{"formula": "first transition state in the aqueous cleavage of the In-O bond of In(OH)2(H2O)-OSn(OH)3 (a cluster model of an oxide of In, Ga, Zn or Sn, such as IGZO or ITO) by F⁻", "case": "3 further explicit waters, etchant at 1 mol/L, a path on which the metal first binds the new group; at this point: In-F forms", "xc": "B3LYP-D4/C-PCM", "r(In–O_leaving) [Å]": 2.148, "magnitude of the imaginary wavenumber [cm^-1]": 65, "In···F distance for the bond being formed [Å]": 3.063, "angle between the incoming and leaving groups at the reaction center [degrees]": 74}
{"formula": "dissociative attachment of a free electron to POBr (gas phase, products PBr⁻ and O)", "xc": "B2GP-PLYP-D3(BJ)//ωB97X-D3(BJ)", "remark": "not checked against measurements", "minimum energy thermochemically required for the reaction at 0 K [eV]": 5.16}
{"formula": "NH2 on a C54 TiSi2(131) surface terminated by both Si and Ti atoms (indexed with a < b < c)", "xc": "rev-vdW-DF2", "net QTAIM charge on the adsorbate [e]": -0.72, "adsorption-induced work function shift Δφ for a surface area of 1.11 nm² per adsorbate [eV]": -0.37, "highest harmonic vibrational frequency of the adsorbate [cm^-1]": 3415}
{"formula": "clean (110) surface of molybdenum", "case": "reaction MoOCl4 → MoOCl4* (between the inhibitors) at a full inhibitor layer of butanethiol (bound by BuSH → C4H9S* + ½ H2; 5.9 per nm²), 1.54 nm² cell", "xc": "optB88-vdW//r2SCAN+rVV10", "remark": "not checked against measurements; the adsorbed precursor is ionized, so this holds only at about one per cell; the inhibitors move aside, over an unknown barrier; the top may be a constrained point on the way into the layer", "surface reaction barrier starting from the adsorbed state [eV]": 2.37}
{"formula": "gas-phase reaction Ir(EtCp)(cod) → Ir(EtCp) + cod", "case": "cod: 1,5-cyclooctadiene", "xc": "a collision-limit estimate on ωB97M(2)//PBE0-D3(BJ) with Lindemann falloff", "remark": "not checked against measurements; the products need a change of spin", "log10 of the upper-bound rate coefficient in s⁻¹ (300 °C, 100 Pa N2 buffer gas)": -26.3}
{"formula": "isolated neutral S–Hf diatomic system", "case": "lowest electronic state found, head-on collision, by centre-of-mass energy", "xc": "scalar-relativistic Hartree-Fock", "remark": "not checked against measurements; lacks spin-orbit coupling, which matters here", "distance of closest approach r_0 at E = 1 eV [Å]": 1.752, "distance of closest approach r_0 at E = 3 eV [Å]": 1.690, "distance of closest approach r_0 at E = 10 eV [Å]": 1.550, "distance of closest approach r_0 at E = 30 eV [Å]": 1.341, "distance of closest approach r_0 at E = 100 eV [Å]": 1.056, "distance of closest approach r_0 at E = 300 eV [Å]": 0.813}
{"formula": "Σ37 (610)[001] symmetric tilt grain boundary in CsCl-type IrAl", "xc": "LAK + Landauer transport", "remark": "the same calculation in r2SCAN missed its lab check on pure metals' clean boundaries", "AR [fΩ m²]": 5.95, "mean electron reflectivity [%]": 63.2, "Landauer conductance per unit area [×10¹⁵ S/m²]": 0.1063}
{"formula": "Zr atom dissolved interstitially in amorphous W2N", "case": "relaxed from the largest voids, mean over sites", "xc": "r²SCAN", "remark": "not checked against measurements; a learned potential made the glass", "heat of solution relative to bulk Zr [eV]": -1.74}